Simulation summary

Within PBEsol, the (001) surface of V5Al2 in C2/m (6.6 Å film) is found to have a density of electronic states g(E) within roughly 0.2 eV on either side of the Fermi level of 1.273 states/eV per atom.

N_O in lithium oxide Li2O in #136 (on 1 of 8 sublattice sites) was studied in r2SCAN, where its total magnetization of the cell equals 1 μB and its maximum spin magnetic moment on a single atom equals 0.711 μB.

Within MACE-MPA-0 (machine-learned potential), RuPtNi2 in I-4m2 is found to have a ΔEf of 0.02 eV per atom.

Within r²SCAN+D3(BJ)-ATM, the (010) facet of rubidium lithium cadmium sulfide RbLiCdS2 in #12 (6.3 Å thick film) (remark: doubtful: it includes the strain energy of another functional's geometry) is found to have an E_surf of 0.56 J/m^2.

Within rMS-RPBEl, As substituting for S (site 3 of 5) in NaPS3 in P21/m (1 in 24) is found to have a total magnetization of the cell of 1 μB and a maximum spin magnetic moment on a single atom of 0.377 μB.

Within r2SCAN, Se_Bi in Bi2Ti2Sr2OF2 in #69 (on 1 of 8 sublattice sites) (remark: doubtful: the cell's symmetry or starting geometry may have kept it from a lower structure) is found to have a density of electronic states g(E) within roughly 0.4 eV on either side of the Fermi level of 0.328 states/eV per atom.

Within r2SCAN, La3ZnN in R-3c is found to have a density of electronic states g(E) within roughly 0.4 eV on either side of the Fermi level of 0.586 states/eV per atom.

I_Se (site 2 of 2) in zirconium selenide ZrSe2 in #194 (on 1 of 24 sublattice sites) was studied in r²SCAN+D3(BJ), where its unit-cell parameter a equals 3.739 Å, its lattice constant c equals 25.42 Å, its ⟨dNN⟩ (dopant site, 3-fold coordination) equals 3.011 Å and its relative change in volume per atom equals 1.335 %.

Within MACE-MPA-0 (machine-learned potential), the (101) surface of HfTi3Mn2 in P4/mmm (5.7 Å film) is found to have an E_surf of 1.97 J/m^2.

Within v2-sregTM, a (11-20) thin film of Ti-Au-Al compound TiAuAl (about 11 Å thick, with gallium in place of the outermost aluminum) is found to have a computed electronic band gap of 0.00 eV.

Within PBEsol, the (11-20) facet of lithium barium phosphide LiBaP in #187 (13.1 Å thick film) is found to have a VBM depth below vacuum of 2.72 eV.

Within r²SCAN+D3(BJ), neutral V_Na in potassium sodium indium bromide K2NaInBr4 in #10 (32-atom supercell) is found to have a total magnetization of the cell of 1 μB and a maximum spin magnetic moment on a single atom of 0.096 μB.

Within r2SCAN, a (001) thin film of Pt-Cu compound PtCu2 (ca. 11 Å thick) is found to have a density of electronic states g(E) within roughly 0.2 eV on either side of the Fermi level of 0.440 states/eV per atom.

Within HSE06, Sn2CdO2Br2 in #12 is found to have a computed electronic band gap of 2.76 eV.

Within HSE06, Cu3SbSe4 in #25 is found to have a density of electronic states g(E) within roughly 0.4 eV on either side of the Fermi level of 0.343 states/eV per atom.

The (001) facet of Hf-Pt compound HfPt2 in #139 (13.0 Å thick film) was studied in HSE06, where its density of electronic states g(E) within roughly 0.2 eV on either side of the Fermi level equals 0.409 states/eV per atom.

Within BLYP, Ir_Co in La-Co-Sn compound La3CoSn in #221 (on 1 of 8 sublattice sites) is found to have a density of electronic states g(E) within roughly 0.4 eV on either side of the Fermi level of 0.755 states/eV per atom.

Within HSE06, Mn_Ti in Ti-Sn compound Ti3Sn in #221 (on 1 of 24 sublattice sites) (remark: doubtful: the cells may be in different spin or electronic states, so their differences needn't come from the stated change) is found to have a substitution energy of -2.10 eV.

Within PBEsol, the (11-20) facet of WC-type ZrSe (21.2 Å thick film) is found to have an E_surf of 1.69 J/m^2.

Sc4ZrTi6Mn5P8 in Cmm2 was studied in r2SCAN (remark: doubtful), where its density of electronic states g(E) within roughly 0.4 eV on either side of the Fermi level equals 0.554 states/eV per atom, its DOS spin polarization near EF equals 13.48 %, its maximum spin magnetic moment on a single atom equals 3.878 μB and its alloy formation enthalpy from the Pmm2 parent compounds Sc2Zr3Ti3P4 and Sc2Ti3Mn3P4 equals -32.13 meV/atom.

Within r²SCAN+SOC, Ge substituting for Ga in RuIr6Ga in P4/mmm (1 in 4) (remark: doubtful: it includes the strain energy of another functional's geometry) is found to have a substitution energy of 0.84 eV.

Zn_Tl in thorium thallium gold telluride ThTl2Au2Te4 in #12 (on 1 of 8 sublattice sites) was studied in HSE06 (remark: doubtful: it includes the strain energy of another functional's geometry), where its substitution energy equals 1.56 eV.

Mn_Li (site 1 of 3) in lithium tantalum oxide Li7TaO6 in #146 (on 1 of 14 sublattice sites) was studied in AM05, where its computed E_gap (HOMO-LUMO) equals 0.000 eV.

Ba substituting for Fr in Fr2AgAsBr6 in Fm-3m (1 in 8) was studied in PET-MAD-S 1.6 (machine-learned potential), where its substitution energy equals -1.14 eV.